Calculated properties

| crystal | space group | system | theory | computed direct band gap [eV] |
|---|---|---|---|---|
| KTlAu₄Nb₂S₈ | #6 | - | PBE0 | 2.984 |
| ordered SrS₀.₅Se₀.₅ | #123 | biaxially strained by -0.75% in the (110) plane | RS-DDH | 3.589 |